Simulation summary

elementary step Ru(CH3)F4* + * → RuF4* + CH3* on Ru(0001) by optB88-vdW//rev-vdW-DF2 (remark: this method puts whole depositions too far uphill) → reaction energy at infinite separation of the adsorbed species -0.45 eV
clean (110) facet of Mo, reaction phenol → C6H5O* + H* (by C-H scission), 1.12 nm² cell by rev-vdW-DF2//r²SCAN+rVV10 (remark: not checked against measurements) → ΔE, separated reactants → adsorbed products -2.64 eV